DFT results

trigonal BrNNd2O (P3m1, trigonal) was studied in DFT (r2SCAN), where its m_h* (ab plane) equals 2.7 m0 and its m_h* along c equals 8.7 m0.
monoclinic HfLiNaO3 (C2/c, monoclinic) was studied in DFT (r2SCAN), where its effective mass of holes at 7° to the bc-plane normal equals 1.1 m0, its hole band mass in a direction inclined at 7° to [001] equals 3.8 m0 and its m_h* along b equals 5.6 m0.
Within r2SCAN+rVV10, monoclinic Hg2P2Se6 (C2/c, monoclinic) is found to have an effective mass of holes at 2° to the bc-plane normal of 0.88 m0, a m_h* along b of 1.4 m0 and a hole band mass in a direction inclined at 2° to [001] of 1.8 m0.
monoclinic C14H14AgN5O3 (P2/c, monoclinic) was studied in r2SCAN+rVV10, where its m_h* (3° from a) equals 2.8 m0.
HfF4 (P21/c) was studied in DFT (r2SCAN), where its effective hole mass along a direction tilted 16° from the normal to the a–b plane equals 6.5 m0, its m_h* along b equals 17 m0 and its m_h* (16° from a) equals 26 m0.
Within r2SCAN+rVV10, triclinic C16H24N2NiO14S2 (P-1, triclinic) is found to have a hole effective mass along the a axis of 1.6 m0 and a hole band mass in a direction inclined at 18° to [001] of 34 m0.
triclinic C15H9Cl2NO3 (P-1, triclinic) was studied in r2SCAN+rVV10, where its hole mass m_h at 5 degrees from [110] equals 3.1 m0, its hole mass m_h at 27 degrees from [1−10] equals 9.1 m0 and its hole band mass in a direction inclined at 17° to [001] equals 14 m0.
orthorhombic InS4Sb (Imma, orthorhombic) was studied in DFT (r2SCAN), where its hole effective mass along the a axis equals 0.37 m0, its m_h* along b equals 5.7 m0 and its m_h* along c equals 14 m0.